Computed values

Compound & Space group & Case & Theory & Remark & Result \\
\hline
Zn$_{2}$CaS$_{2}$Te & P3m1, #156 & - & r²SCAN & - & average volume per atom 26.3 Å³/atom \\
HgBr$_{3}$ & C2, #5 & - & HSE06 & doubtful: it relaxed to a cell whose proportions differ from the given one's by over 8% & average volume per atom 42.5 Å³/atom \\
GaAl3Sb3As & Pmm2 & - & PBE0-1/3 & - & computed E$_{g}$ (direct) 2.373 eV \\
Ga$_{6}$P$_{2}$AsSb$_{3}$ & P3m1, #156 & ε_[0001] = +2.4%, uniaxial & GAM & - & elastic strain energy 4.788 meV atom⁻¹; uniaxial normal stress (compression negative) 2.437 GPa \\
Au$_{6}$ZrSc & P4/mmm, #123 & - & PET-OMat-S (machine-learned potential) & - & Voigt–Reuss–Hill shear modulus 11.09 GPa; Young's modulus (Voigt–Reuss–Hill average) 32.19 GPa; elastic constant C$_{11}$ 128.3 GPa; elastic constant C$_{12}$ 108.2 GPa; elastic constant C$_{13}$ 94.05 GPa; elastic constant C$_{33}$ 138.6 GPa \\
ZnMgO$_{2}$ & Cmmm, #65 & biaxially strained by +1.5% in the (001) plane, cell otherwise fixed & PET-OMAD-S (machine-learned potential) & - & elastic strain energy 3.879 meV atom⁻¹; average in-plane stress (σ$_{xx}$ + σ$_{yy}$)/2 (tensile > 0) 3.275 GPa \\
ZrWGe$_{2}$ & P$\bar{6}$m2, #187 & - & r²SCAN & - & ρ 9.986 g cm⁻³; ⟨d$_{NN}$⟩ 2.678 Å; cell parameter a 3.139 Å; c-axis lattice parameter 8.193 Å; avg. NN distance at the Zr site (12 neighbors) 2.996 Å \\
ReMoTiS$_{6}$ & Cm, #8 & under 3 GPa pressure & rVV10 & - & electronic DOS in a window of about ±0.2 eV centered on the Fermi energy 0.205 states/eV per atom \\
Mg2H2O3 & P-3m1 & -3% uniaxial strain along [11-20], other dimensions held & HSE06+D3 & - & ⟨d$_{NN}$⟩ 1.424 Å; distance from oxygen to the closest atom in its first coordination shell 0.956 Å; longest O–neighbour distance in the first coordination sphere 2.142 Å \\
RhNa$_{2}$ & Fm$\bar{3}$m, #225 & under 1 GPa pressure & r2SCAN+SOC & - & net spin moment 0.28 Bohr magnetons per atom \\
Ba$_{2}$HFCl$_{2}$ & P$\bar{4}$m2, #115 & - & vdW-DF2 & - & compression modulus 39 GPa \\
Mo3WS12 & P4 & - & TM & - & average electron effective mass 0.41 m_0 \\